Computed values

Compound & Case & Functional & Remark & Result \\
\hline
Mo(110)-(2×1)-O (θ = 1/2, 3-fold hollow sites) & C atom (bonded to 3 H and C; 2.5 Å above the adsorbate-free surface's top heavy atom; one of 2 alike) of intact adsorbed AlEt3, adsorbate coverage of 0.89 per nm² & PBEsol ΔSCF on r2SCAN+rVV10 geometries & not checked against measurements; at best metastable, as a reacted form is lower & core-level C 1s binding-energy shift (relative to C bonded to 3 H and C in gaseous AlEt3, after adding the adsorbate-free surface's work function) -0.98 eV \\
H-capped Si(111) with H bonded 1:1 to the top-layer Si atoms & C atom (in C5H9O2; bonded to H and 2 C) of reacted acetylacetone (enol) (turned into C5H9O2 (with H from the slab, on Si)), adsorbate coverage of 0.87 per nm² & PBEsol ΔSCF on r2SCAN+rVV10 geometries & not checked against measurements; other products may be lower & ΔBE(C 1s) vs. C bonded to H and 2 C in Hacac(g) -1.64 eV \\